Computed values

chlorinated m-HfO2(-111) with 9.2 Cl/nm², reaction Hf* + 4 Cl* + NMe3(g) → Hf vacancy + HfCl4(NMe3)(g) at a top Hf atom (originally bonded to 4 O and 3 Cl), periodic surface cell, 1.31 nm² in area / ωB97M-V//r2SCAN+rVV10 (remark: not checked against measurements; includes the strain of a crowded layer; may include a rearrangement of the surface) / total reaction energy per atom removed: 0.62 eV